SrMg2AsP [Cmmm]; r2SCAN; atomic volume 24 Å³ per atom
Sc5Ga2N7 [C2/m]; r²SCAN+SOC; atomic volume 11 Å³ per atom
ordered PtSe1.5S0.5 [P-3m1]; r²SCAN+D3(BJ); atomic volume 20 Å³ per atom
CaZnPb [P63mc]; PET-OMAD-S (machine-learned potential); atomic volume 24 Å³ per atom